First-principles data

compound  case  theory  remark  d_N-H [Å]  d_N-Si [Å]  bond length between surface N and adsorbate Ti [Å]  H···N distance of the donated hydrogen bond [Å]
(0001) face of beta-Si3N4 bearing 6.0 NH2 and 6.0 NH species per square nanometre  surface N atom (bonded to H and Si, and to Ti of the adsorbate; donating an H bond to N; 0.1 Å above the adsorbate-free surface's top heavy atom) beside the adsorbed product of the step N-H* + Ti(OiPr)4 → N-Ti(OiPr)3* + iPrOH, surface coverage 0.67 nm⁻²  r2SCAN+rVV10  the product may have lower forms  1.03  1.73  1.89  2.05